Calculations on As2O2S (space group P1, no. 1) with r2SCAN+rVV10 with the gap of HSE06, with independent particles yield a film k at 193 nm of 1.20 and a film refractive index at 193 nm of 2.24.

With r2SCAN, with independent particles, we obtain for Hf4NbIrBi2 (space group I4/mcm, no. 140) a film k at 193 nm of 2.61, a film refractive index at 193 nm of 1.97 and a layer thickness d (OD = 3, λ = 193 nm) of 40 nm.

With r2SCAN with the gap of HSE06, with independent particles, we obtain for cubic LAO (space group Pm-3m, no. 221) a film k at 193 nm of 0.43 and a film refractive index at 193 nm of 2.81.

With r2SCAN with the gap of HSE06, with independent particles, we obtain for CaSb2O4 (space group P4_2/mbc, no. 135) a film k at 193 nm of 0.82 and a film refractive index at 193 nm of 1.97.

Calculations on AgSn2As3 (space group Cc) with r2SCAN+rVV10, with independent particles yield a film k at 193 nm of 2.19, a film refractive index at 193 nm of 1.24 and a layer thickness d (OD = 3, λ = 193 nm) of 51 nm.

With r2SCAN, with independent particles, we obtain for Ir2Pt4InSn (space group P4/mmm) a film k at 193 nm of 1.73, a film refractive index at 193 nm of 1.91 and a layer thickness d (OD = 3, λ = 193 nm) of 62 nm.

With r2SCAN+rVV10 with the gap of HSE06, with independent particles, we obtain for Bi2MgO4 (space group P42/mbc) a film k at 193 nm of 1.35 and a film refractive index at 193 nm of 2.21.

With r2SCAN+rVV10 with the gap of HSE06, with independent particles, we obtain for BiSb3O6 (space group P21) a film k at 193 nm of 1.31 and a film refractive index at 193 nm of 2.36.

Calculations on MoReSi2 (space group P-6m2) with r2SCAN, with independent particles yield a film k at 193 nm of 2.61, a film refractive index at 193 nm of 2.83 and a layer thickness d (OD = 3, λ = 193 nm) of 39 nm.

Calculations on LuTiTaO6 (space group Pna2_1, no. 33) with r2SCAN with the gap of HSE06, with independent particles yield a film k at 193 nm of 0.93 and a film refractive index at 193 nm of 2.45.

Calculations on layered perovskite calcium pyroniobate (space group P2_1, no. 4) with r2SCAN with the gap of HSE06, with independent particles yield a film k at 193 nm of 1.29 and a film refractive index at 193 nm of 2.69.

Calculations on berndtite (tin disulfide) (space group P-3m1, no. 164) with r2SCAN with the gap of HSE06, with independent particles yield a film k at 193 nm of 2.08 and a film refractive index at 193 nm of 3.02.

Calculations on Ge4O3S5 (space group P2, no. 3) with r2SCAN with the gap of HSE06, with independent particles yield a film k at 193 nm of 1.01 and a film refractive index at 193 nm of 2.40.

Calculations on lithium thiogallate (space group Pna2_1, no. 33) with r2SCAN with the gap of HSE06, with independent particles yield a film k at 193 nm of 1.16 and a film refractive index at 193 nm of 2.82.

Calculations on NaNbSiO5 (space group P2_1/c, no. 14) with r2SCAN with the gap of HSE06, with independent particles yield a film k at 193 nm of 1.18 and a film refractive index at 193 nm of 2.22.

With r2SCAN, with independent particles, we obtain for RuPt5 (space group P4/mmm, no. 123) a film k at 193 nm of 1.42 and a film refractive index at 193 nm of 1.17.

With r2SCAN, with independent particles, we obtain for ordered Ta0.5Nb0.5N (space group P-6m2, no. 187) a film k at 193 nm of 1.97, a film refractive index at 193 nm of 2.89 and a layer thickness d (OD = 3, λ = 193 nm) of 51 nm.

Calculations on Y2CoIrH12 (space group R-3m, no. 166) with r2SCAN with the gap of HSE06, with independent particles yield a film k at 193 nm of 1.44 and a film refractive index at 193 nm of 2.50.

Calculations on Tl2SnBr6 (space group Fm-3m, no. 225) with r2SCAN with the gap of HSE06, with independent particles yield a film k at 193 nm of 1.58 and a film refractive index at 193 nm of 2.84.

With r2SCAN with the gap of HSE06, with independent particles, we obtain for Cd2ZnI6 (space group Cm, no. 8) a film k at 193 nm of 1.17 and a film refractive index at 193 nm of 2.56.

Calculations on Cd2Te3I4 (space group P-3m1, no. 164) with r2SCAN+D4 with the gap of HSE06, with independent particles yield a film k at 193 nm of 1.46 and a film refractive index at 193 nm of 1.93.

With r2SCAN, with independent particles, we obtain for BaOs4Si4 (space group I4/m) a film k at 193 nm of 1.83, a film refractive index at 193 nm of 2.00 and a layer thickness d (OD = 3, λ = 193 nm) of 58 nm.

With r2SCAN with the gap of HSE06, with independent particles, we obtain for chalcopyrite silver aluminium sulfide a film k at 193 nm of 1.32 and a film refractive index at 193 nm of 2.61.

Calculations on GdInWO6 (space group Pna2_1, no. 33) with r2SCAN with the gap of HSE06, with independent particles yield a film k at 193 nm of 1.29 and a film refractive index at 193 nm of 2.05.

With r2SCAN+rVV10 with the gap of HSE06, with independent particles, we obtain for MgIn3ON3 (space group Pmc2_1, no. 26) a film k at 193 nm of 1.13 and a film refractive index at 193 nm of 2.19.

With r2SCAN with the gap of HSE06, with independent particles, we obtain for BaLa2Se2F4 (space group I4/mmm, no. 139) a film k at 193 nm of 1.71 and a film refractive index at 193 nm of 2.26.

With r2SCAN with the gap of HSE06, with independent particles, we obtain for ZnAs2Cl2 (space group R-3m, no. 166) a film k at 193 nm of 1.26 and a film refractive index at 193 nm of 2.16.

With r2SCAN with the gap of HSE06, with independent particles, we obtain for FeGaN2 (space group Pna2_1, no. 33) a film k at 193 nm of 1.51 and a film refractive index at 193 nm of 2.04.

Calculations on α-copper(II) orthovanadate (space group P-1, no. 2) with r2SCAN+U with the gap of HSE06, with independent particles yield a film k at 193 nm of 0.94 and a film refractive index at 193 nm of 2.37.

With r2SCAN with the gap of HSE06, with independent particles, we obtain for RuBe3 (space group Pmma, no. 51) a film k at 193 nm of 2.06, a film refractive index at 193 nm of 1.88 and a layer thickness d (OD = 3, λ = 193 nm) of 52 nm.

With r2SCAN+D4, with independent particles, we obtain for Hf4C2NCl2 (space group P-3m1, no. 164) a film k at 193 nm of 1.19 and a film refractive index at 193 nm of 2.49.

With r2SCAN with the gap of HSE06, with independent particles, we obtain for ZnMoN2 (space group R3m) a film k at 193 nm of 2.35 and a film refractive index at 193 nm of 2.83.